DFT results

r²SCAN gives a neutral Mn-on-Pd antisite in MnPdCu4 in F-43m (24-atom cell) a mean outward shift of the defect site's first shell of neighbours of 0.005 Å and a largest shift of a host atom of 0.064 Å. PBEsol gives a neutral strontium-site vacancy (11-fold site) in Sr3Sn4Sb in I4/mcm, tetragonal (simulation box of 32 atoms) a mean outward shift of the defect site's first shell of neighbours of -0.382 Å and a largest shift of a host atom of 1.565 Å.